Computed values

Task: estimate the VASP (PBE, half hole) result for a +1.5%-strained surface of NC–Si–O–Si–Cl dimers.
Answer: N 1s shift -1.08 eV and Si 2p shift of the right atom 1.56 eV

Task: estimate the DFT (PBE) result for TaTc (#221).
Answer: formation energy -0.5 eV per atom

Q: What does r2SCAN meta-GGA give for a H(i) center in SmNi2Si2 (#139) (remark: 4f moments left out)?
A: The binding energy of one added H atom is -0.22 eV, the volume that one added H atom takes up is 2.3 Å³ and the change of the cell's net moment with one H atom added is 0.00 μB.

Task: estimate the DFT code (PBEsol) result for SiO2: α-quartz with 1 O and 3 H added, and 1 Si removed, structure 9367d2.
Answer: energy from the start -11.71 eV

Q: What does PBEsol, quasi-harmonic to first order give for perovskite KMgF3 (Pm-3m)?
A: The mean linear thermal expansion at 300 K by PBEsol is 20.3 10⁻⁶/K and the mean Grüneisen parameter at 300 K by PBEsol is 1.49.
In experiments on it, the Grüneisen parameter is 1.6.

Task: estimate the HSE06 hybrid DFT result for LiNbO3-type zinc metastannate.
Answer: calculated band gap 3.2 eV
As measured, ZnSnO3 (R3c) has a band gap of 3.4 eV.

Task: estimate the DFT code (r2SCAN) result for Ga in Si(001) (strain −1.5%, Δμ_Br = −0.55 eV).
Answer: surface energy 0.918 J/m², clearing potential -1.05 eV, mean surface stress 0.00138 N/m and distance to a phase boundary 0.48 eV

Q: What does r2SCAN+rVV10 give for HfZrBi (#129)?
A: The magnetic moment is 0.0 μB per atom.

Task: estimate the DFT (PBE) result for LaZrAs (#129).
Answer: largest atomic moment 0.16 μB, magnetisation 0.06 T, size of the spin polarisation at Fermi level 1 % and lead of parallel spins over the best other order 4 meV per magnetic atom

Q: What does G₀W₀@r2SCAN give for In2TeO6 (P321)?
A: The calculated band gap by G0W0 is 3.70 eV.

Task: estimate the r2SCAN meta-GGA result for ThIrGe3 (#107).
Answer: magnetic moment 0.0 μB per atom

Q: What does HSE (33% exact exchange) defect energies in mass action give for a crystal of GaP grown at anion share 0.58 and a temperature of 1000 °C, with beryllium doping of 10^19 per cm³?
A: The log10 of the holes per cm³ is 19.00.

Task: estimate the DFT code (PBE) result for the (0001) surface of ruthenium at 100 Pa and 25 °C.
Answer: lowest exchange energy with the second layer 0.00 eV, barrier of O + H 1.60 eV, barrier of OH + H 1.12 eV and log10 of the cleaning time in seconds 13.4

Q: What does DFT (PBEsol) give for Ca/MgS(2 ML)/InP(110)?
A: The log10 of the density of mid-gap states is 13.33 per eV and cm² and the work of separation is 1.18 J/m².

Task: estimate the r2SCAN meta-GGA result for Cd2PCl2 (#14).
Answer: density 4.46 g/cm³, energy above competing phases 12 meV/atom and cohesive energy 2.53 eV/atom

Q: What does HSE06 hybrid DFT give for KCuTe (P-6m2)?
A: The calculated least direct gap is 1.77 eV.

Q: What does r2SCAN meta-GGA give for interstitial H in Sc3IrGa3Ge2 (Pm)?
A: The binding energy of one added H atom is -0.33 eV, the volume that one added H atom takes up is 1.9 Å³ and the change of the cell's net moment with one H atom added is 0.00 μB.

Task: estimate the r2SCAN meta-GGA result for Pa2As3Se (#129).
Answer: volume 22 Å³ per atom

Q: What does r2SCAN+rVV10 give for PbZnCl6 (#5)?
A: The volume is 25 Å³ per atom.

Task: estimate the r2SCAN+rVV10 result for the (211) surface of Po (Pm-3m).
Answer: surface energy 0.4 J/m²

Q: What does r2SCAN meta-GGA give for NaBiO3 (sodium bismuthate(V)) (#161)?
A: The magnetic moment is 0.0 μB per atom.

Q: What does VASP (PBEsol with hybrid band edges) give for CuI doped with zinc (10^16.4 cm⁻³) and silver (10^18.4 cm⁻³) and annealed at 200 °C following growth at 200 °C in 10^−3 bar of hydrogen with anion share 1 (remark: hydrogen from H2 or its compound with the anion, whichever gives it the lower chemical potential)?
A: The log10 of the holes per cm³ is 19.03, the log10 of the compensating charge per cm³ is 16.1 and the supersaturation is -0.260 eV.

Q: What does r2SCAN+rVV10 give for YIr (#63)?
A: The magnetic moment is 0.0 μB per atom.

Q: What does r2SCAN+rVV10 give for Na3YBr6 (sodium yttrium bromide) (#12)?
A: The density is 3.53 g/cm³ and the cohesive energy is 3.59 eV/atom.